First-principles data

* BaNiNpO6 (No. 5): r²SCAN+U electron density of states mass 16 m_e, effective density of conduction states at 300 K 1.6e+21 per cm³, distance to the next conduction band of its spin 0.03 eV, hole mass 8.9 m_e, hole density of states mass 10 m_e, effective density of valence states at 300 K 8.1e+20 per cm³